Simulation summary

MnNi4Au [P-1, No. 2] by hybrid DFT (HSE06) (remark: not the ground state) => calculated band-gap energy 0.00 eV